Computed values

[B3LYP-D4/C-PCM with no outer waters] [Zn(C10H12N2O8)(OH)]³⁻ trianion in the aqueous phase, distorted octahedral, singlet, ligand bound by 2 amine N and 3 carboxyl O; ligand, in any protonation state: ethylenediaminetetraacetate: shortest Zn–O bond distance to the ligand's carboxyl O = 2.131 Å, longest bond distance between Zn and a carboxyl O of the ligand = 2.185 Å, minimum bond length between Zn and the ligand's amino N = 2.251 Å, longest bond from Zn to a ligand amine N = 2.313 Å, zinc–hydroxide bond length = 1.980 Å